Calculated properties

At the HISS level, a neutral N interstitial in BaLaTi2O6 [P4/mmm] (30-atom cell) shows a density of states N(E) averaged over approximately EF ± 0.4 eV of 0.166 states/eV per atom.
At the SOGGA level, a Ga substitutional on Hg in MnHgTe2 [R-3m] (1 of 7 replaced) shows a density of states N(E) averaged over approximately EF ± 0.4 eV of 0.503 states/eV per atom, a spin polarization near EF of 5.24 %, a net spin magnetisation per cell of 23.4 μB and a largest local spin magnetic moment μ_spin of 3.353 μB.
According to DFT (PBEsol), the neutral Cu self-interstitial in Ca2IrCuN [P4/mmm] (30-atom supercell) has a density of states N(E) averaged over approximately EF ± 0.4 eV of 0.359 states/eV per atom.
According to r2SCAN meta-GGA, the neutral Se self-interstitial in Y4TeSe2 [R-3m] (28-atom supercell) has a density of states N(E) averaged over approximately EF ± 0.4 eV of 0.464 states/eV per atom.
According to DFT (PBEsol), FeCo8Ni [Pm] has a density of states N(E) averaged over approximately EF ± 0.4 eV of 1.106 states/eV per atom, a spin polarization near EF of -36.74 % and a largest local spin magnetic moment μ_spin of 2.357 μB.
At the DFT (PBEsol) level, As substituting for Si in Cu7Si [Fm-3m] (1 in 4) shows a density of states N(E) averaged over approximately EF ± 0.4 eV of 0.287 states/eV per atom.
At the BEEF-vdW level, SrMgZnAuGa2 [C2/m] shows a density of states N(E) averaged over approximately EF ± 0.4 eV of 0.369 states/eV per atom.
According to DFT (PBEsol), Sc2Co7NiAl2 [P21] (pair in the middle configuration) has a density of states N(E) averaged over approximately EF ± 0.4 eV of 1.181 states/eV per atom, a spin polarization near EF of -37.10 %, a net spin magnetisation per cell of 10.33 μB, a largest local spin magnetic moment μ_spin of 0.945 μB and a pair interaction energy (negative = attractive) of -0.003 eV.